single silicon vacancy near the boundary between SiO₂ and (001) Si₀.₇₅Ge₀.₂₅ epitaxially strained to Si, 3.5 Å deep in Si₀.₇₅Ge₀.₂₅, measured from interface 1 | HSE06 (remark: one site in one model; one charge is only metastable; the defect moves or rebonds away from this site; a nearby site is lower; a lower state of another sort isn't counted; includes a wider rearrangement of the stack; this method missed its lab check) | +2/0 trap level above the Si₀.₇₅Ge₀.₂₅ valence band edge: -0.19 eV
near-interface Ga_Hf in an a-HfO₂/a-InGa₃Zn₂O₈ stack, 6.1 Å deep in the a-HfO₂ layer measured from interface 1, bonded to 7 O | HSE06 (remark: one site in one model; includes a wider rearrangement of the stack; involves a charge at which the stack's own anions bond to each other; this method missed its lab check) | spacing of the (q/q−1) and (q+1/q) charge transition levels, U_eff = ε(q/q−1) − ε(q+1/q), at q = +1: 0.72 eV | spacing of the (q/q−1) and (q+1/q) charge transition levels, U_eff = ε(q/q−1) − ε(q+1/q), at q = 0: -0.74 eV
AbC/BcA-stacked PtSSe over PtSe₂ (Se, Pt and S planes from the bottom up), bottom-up stacking notation, uppercase anions, strained into a commensurate 1×1 cell | rev-vdW-DF2 with spin-orbit coupling (remark: not checked against measurements) | VBM energy at 0.25 of the way from Γ to K, with the vacuum level above the slab set to zero: -6.114 eV | wavefunction weight on layer 1 from the bottom at the valence band edge Ev: 64 % | wavefunction weight on layer 2 from the bottom at the valence band edge Ev: 36 % | conduction band minimum at 0.75 of the way along Γ–K relative to the top vacuum level: -5.365 eV | layer 1 contribution to the CBM (layers counted from the bottom): 64 % | layer 2 contribution to the CBM (layers counted from the bottom): 36 %
Si(OEt)4 adsorbed on chlorinated rutile TiO2(110), with 2.6 terminal Cl and 2.6 bridging Cl per nm², undissociated, 0.87 molecules/nm² | r2SCAN+rVV10 | total Bader charge summed over the adsorbate atoms, net of nuclear charge: 0.03 e | adsorbate-induced shift of the vacuum level: -0.41 eV
a rearranged form of fluorinated hexagonal La2O3(0001), with F, after adsorbing 3.3 HF per nm², 1.20 nm² cell | r2SCAN+rVV10 (remark: a rebuilt layer, which a real surface needn't reach) | mean net atomic charge (Bader) of added H with 1 O neighbours: 0.56 e | mean H-O bond length for added H bonded to 1 O: 0.964 Å
amorphous In-Ga-Zn oxide (In:Ga:Zn = 5:1:6), Ga atom (neighbours O at 1.83, 1.86 and 1.88 Å; H at 1.57 Å; nearest metal In at 3.05 Å; 1.57 Å from the defect) at an O vacancy with one H 3.2 Å away (charge -1; as H on metal; the missing O was bonded to 1 In, 1 Ga and 1 Zn; the metals nearest to the vacant site are In at 1.7 Å, In at 2.0 Å, In at 2.3 Å, Zn at 2.3 Å and Zn at 3.7 Å) | HSE06 on r2SCAN geometries (remark: such values missed their lab check; a learned potential made the glass; the structure isn't a minimum in HSE06; metals trap two of the electrons, and in HSE06 such forms are almost never as stable as charge +1) | ⁷¹Ga NMR quadrupolar coupling parameter C_Q: -17.9 MHz | EFG asymmetry parameter η: 0.53
amorphous In-Ga-Zn oxide (In:Ga:Zn = 5:1:3), O atom (bonded to 1 In and 2 Ga; 3.64 Å from the defect) at an O vacancy with one H 2.5 Å away (charge -1; as H on metal; the missing O was bonded to 2 In, 1 Ga and 1 Zn; the metals nearest to the vacant site are In at 1.8 Å, In at 1.9 Å, In at 2.7 Å, In at 3.3 Å and Ga at 3.6 Å) | r2SCAN (remark: such values missed their lab check; a learned potential made the glass; it may ionize in a larger cell; metals trap two of the electrons, and in HSE06 such forms are almost never as stable as charge +1) | NQCC C_Q for ¹⁷O: 3.69 MHz | EFG asymmetry parameter η: 0.39
metal-ferroelectric-metal stack of (001)-oriented P4mm PbTiO₃ and Pt(001) electrodes at zero bias, 17 cation planes thick, ending in PbO, fcc Pt strained to fit the film, abrupt single-domain model, with Ba in place of all the outermost cations at its top interface, polarized away from the top interface, at the interface that the polarization points away from | r2SCAN+rVV10 (remark: not checked against measurements) | distance between the film's outermost cation plane and the first electrode plane: 2.91 Å | buckling of the first electrode layer: 0.38 Å | net Bader charge on the half of the electrode adjacent to the interface: 0.81 e/nm² | average atoms-in-molecules (AIM) charge q(O) of the film's outermost oxygen: -1.06 e | largest outward offset of the film's O from its terminal cation layer: 0.75 Å
amorphous In-Ga-Zn-O (In:Ga:Zn = 1:3:2), Ga atom (with a share of the trapped electrons; neighbours O at 1.85, 2.01 and 2.08 Å; nearest metal Zn at 2.57 Å; 1.59 Å from the defect) at an O vacancy with one H 2.1 Å away (charge -1; as H on metal; the missing O was bonded to 1 In, 1 Ga and 1 Zn; the metals nearest to the vacant site are Zn at 1.5 Å, Ga at 1.6 Å, In at 2.4 Å, Ga at 3.1 Å and Zn at 3.3 Å) | r2SCAN (remark: such values missed their lab check; a learned potential made the glass; the structure isn't a minimum in HSE06; metals trap two of the electrons, and in HSE06 such forms are almost never as stable as charge +1) | ⁷¹Ga NMR quadrupolar coupling parameter C_Q: -29.0 MHz | EFG asymmetry parameter η: 0.59
Ga₂O₃ in the amorphous phase, O atom (bonded to 3 Ga; 3.74 Å from the defect) at interstitial H (charge +1; as a hydroxyl; nearest metals Ga at 2.4 Å, Ga at 2.5 Å, Ga at 2.7 Å, Ga at 3.0 Å and Ga at 3.5 Å) | r2SCAN (remark: such values missed their lab check; a learned potential made the glass; includes a lasting rearrangement of the glass) | NQCC C_Q for ¹⁷O: 2.74 MHz | EFG asymmetry parameter η: 0.43
monoclinic hafnium oxide (space group P2₁/c), pair made of Ti replacing Hf and the O self-interstitial, charge +1, spin 1/2, about C1 symmetry, nucleus: Hf with 8 O at 2.08 to 2.35 Å, 2.17 Å from the atom with the most spin | r2SCAN on HSE06 geometries | N↑ − N↓ in the atom's Voronoi cell: -0.012 electrons
the reaction Ti(CH3)Cl3* → TiCl3* + CH3* on Al-terminated Al3Ti(110) precovered with 17.1 H per nm², 1.4 nm² cell | optB88-vdW//rev-vdW-DF2 (remark: the same calculation in rev-vdW-DF2 missed its lab check on clean surfaces' barriers; the saddle has no imaginary mode on a rigid slab; the layer rearranges into a higher form than its reference, and a lower one may exist; the search may have missed a lower arrangement of the layer; any barrier to entering the layer is left out) | saddle-point energy with respect to the gaseous reactant: -0.96 eV
the reaction Al(C2H5)(Cp)* → Al(C2H5)* + (Cp)* on Al/Cu-terminated θ-CuAl2(101) | harmonic transition-state theory on rev-vdW-DF2 (remark: this method missed its lab check on barriers) | log10 of the forward rate constant in s⁻¹ at 200 °C: 10.8 | log10 of the forward rate constant in s⁻¹ at 300 °C: 11.1 | log10 of the forward rate constant in s⁻¹ at 400 °C: 11.4 | base-10 logarithm of the per-site reverse rate constant in s⁻¹ at 300 °C and unit coverages: 10.0
rutile tin dioxide (space group P4₂/mnm), pair made of Nb replacing Sn and Zn replacing Sn, charge 0, spin 1/2, about Cs symmetry, nucleus: Nb with 6 O at 1.84 to 2.10 Å, part of the defect, 4.91 Å from the atom with the most spin | DD-PBE0 on HSE06 geometries (remark: not checked against measurements) | ⁹³Nb quadrupolar coupling constant (CQ): -30.9 MHz
β-silicon nitride, pair made of Ge replacing Si and P replacing Si, most stable geometry for each charge state | r2SCAN (remark: not checked against measurements) | minimum eigenvalue of the elastic dipole tensor P(q = +1), electron chemical potential at the VBM (positive for a defect that expands the host): 0.4 eV | elastic dipole tensor, middle principal component, q = +1, EF at VBM, positive if the defect expands the lattice: 1.5 eV | most positive principal value of the elastic dipole tensor for charge state +1, Fermi level pinned at the VBM (positive for an expansive defect): 3.1 eV
a-SiO₂ (1.4 free OH nm⁻²), etch step (*O)Si(OH)3 + H2O(g) + H2O(g) → *OH + H2O(g) + Si(OH)4(g) (H2O breaking the last Si-O back bond, with a second H2O as the proton's relay; once the site has reacted with 2 H2O), reacting Si initially has O nearest neighbors at 1.62, 1.62, 1.63 and 1.64 Å and loses its bond to the one at 1.64 Å, 1.45 nm² cell | HSE06-D3(BJ)//r2SCAN+rVV10 (remark: r2SCAN+rVV10 missed its lab check on barriers; a higher saddle may lie on the way; one patch of a glass that a learned potential made; one site of one small amorphous model; the surface is metastable, as it has a lower form) | energy barrier from the adsorbed reactants to the transition state: 1.16 eV | TS energy relative to isolated reactants: 0.01 eV | reverse barrier from the adsorbed products: 0.79 eV | overall energy barrier (largest increase from any state to a subsequent one, including desorption): 2.09 eV
amorphous HfO2 on amorphous In3GaZn2O8, Hf atom (bonded to 6 O at 1.98 to 2.26 Å; 2.6 Å from the defect's centre; 3.0 Å into the amorphous HfO2 from the interface) at interstitial H (charge +1; 0.7 Å into the amorphous HfO2 from the interface) in a stack | PBEsol ΔSCF on HSE06 geometries (remark: atoms' shifts narrowly missed their lab check; one small model of the interface; the frozen core made Hf's shifts 21% too large in test molecules) | Hf 4f XPS peak shift toward higher binding energy from the average position inside the amorphous HfO₂ before the defect is introduced: 0.43 eV | initial-state Hf 4f CLS vs. the mean line of the defect-free a-HfO₂ interior: 0.37 eV | final-state term in ΔEB(Hf 4f), taking the interior mean of the defect-free amorphous HfO₂ as zero: 0.06 eV
hydroxylated monoclinic ZrO2(001), with 7.5 bridging OH per nm², C atom (in C4H10AlO; bonded to 3 H and C; one of 2 alike) of the adsorbed product of the step O-H* + AlMe2(OiPr) → O-AlMe(OiPr)* + CH4, coverage 0.93 per nm² | r2SCAN ΔSCF on r2SCAN+rVV10 geometries (remark: not checked against measurements; the product may have lower forms) | chemical shift of the C 1s binding energy against C with 3 H and one C as neighbours in the free AlMe2(OiPr) molecule: -0.90 eV | initial-state part of the C 1s shift (relative to C bonded to 3 H and C in gaseous AlMe2(OiPr)): 0.13 eV | core-hole screening contribution to the C 1s shift relative to C bonded to 3 H and C in gaseous dimethylaluminium isopropoxide: -1.03 eV
4H-silicon carbide (space group P6₃mc), pair made of Al replacing Si and F in an interstitial position, Si_h site, net magnetic moment 1 μB when the charge is -1 and 0 μB when it is -2 | HSE06 (remark: one charge is never the lowest (negative U); the pair isn't bound at some charges; from an extrapolated curve; such values missed their lab check) | Franck–Condon shift dFC in charge state -1, from the geometry of charge state -2: 0.66 eV | Huang–Rhys factor in charge state -1, starting from the geometry of charge state -2: 17
I-covered ZrN(100) at a coverage of 4.8 I atoms/nm², starting from the clean surface, simulation cell with a 0.84 nm² cross-section parallel to the surface | r2SCAN+rVV10 (remark: from a provisional projection) | mean I-Zr ICOHP for added I bonded to 1 Zr: -4.07 eV | avg. I-Zr bond order from ICOBI, added I on 1 Zr: 0.90
bare GaN(10-10), band of the symmetric C-H stretch of CH3 bonded to N (8 modes per cell) at the reacting site after the step Hf(NMe2)4 → Hf(NMe2)3* + NMe2*, 1.0 nm² cell | r2SCAN+rVV10 (remark: the product may have lower forms) | minimum harmonic wavenumber among the band's modes: 2919 cm⁻¹ | maximum harmonic wavenumber among the band's modes: 2976 cm⁻¹ | ω_harm for an E-field along the surface normal: 2939 cm⁻¹ | ν̃_harm for in-plane polarised light: 2948 cm⁻¹
AlN (aluminum nitride) (space group P6₃mc), Ge_Al at a perfect a-type screw dislocation in the basal plane, Burgers vector 1/3⟨11-20⟩, line along ⟨11-20⟩, core structure: shuffle set, in the middle of a six-membered ring, one defect per 12.4 Å of line | r2SCAN (remark: this method missed its lab check in Si) | Eb to the dislocation (q = +1, Eb > 0 attractive): 0.13 eV | Eb to the dislocation (q = 0, Eb > 0 attractive): 1.56 eV | Eb to the dislocation (q = -1, Eb > 0 attractive): 2.18 eV
gaseous IrO2H, name: hydridodioxoiridium | binary-encounter-Bethe (BEB) theory on G0W0 levels//ωB97X-D3(BJ) (remark: not checked against measurements) | total electron impact ionisation cross-section at 12 eV: 0.120 Å² | total electron impact ionisation cross-section at 15 eV: 0.805 Å² | total electron impact ionisation cross-section at 20 eV: 2.60 Å² | total electron impact ionisation cross-section at 30 eV: 5.25 Å² | total electron impact ionisation cross-section at 50 eV: 7.66 Å² | total electron impact ionisation cross-section at 70 eV: 8.39 Å²
aqueous Hf-O scission with H₃PO₄ as the etching species (Hf(OH)₃-OHf(OH)₃ cluster for HfO₂), with 2 extra explicit water molecules and 1 M etchant, route where the new group first attaches to the metal | PBE0-D3(BJ)/SMD//B3LYP-D4 (remark: this method missed its lab check; includes the metal's uptake of water; the metal may hold too few waters; forms with a further bridge, which can be much lower, were left out) | ΔG_INT4 relative to infinitely separated reactants (bond unbroken, new group other than water bound to the metal), 25 °C: -131.9 kJ/mol | free-energy difference at 25 °C (fifth transition state, with Hf–O cleavage, minus separated reactants): -87.6 kJ/mol | Gibbs free energy of the product complex relative to the separated reactants at 25 °C: -95.3 kJ/mol